{"formula": "Sc₃RuCoAl₃Ga", "sg": "Pm", "case": "Pm chemical order, 33% hetero-pairs", "xc": "DFT (r2SCAN)", "remark": "doubtful", "ΔE vs. P6̄ order [meV per atom]": 53.52}
{"formula": "Zr₃PtNiAgAl₃", "sg": "P6̄2c", "xc": "HISS", "remark": "doubtful: it includes the strain energy of another functional's geometry", "ΔE vs. P6̄ order [meV per atom]": 8.733}